Calculated properties

HSE06 ΔSCF on r²SCAN+rVV10 geometries run on clean monoclinic HfO2(-111) surface, C atom (bonded to 3 H and In, and to Hf of the surface) of intact adsorbed InMe3, θ = 0.76 nm⁻² (remark: not checked against measurements) finished: C 1s CLS (ref.: C bonded to 3 H and In in InMe3 gas) = -0.76 eV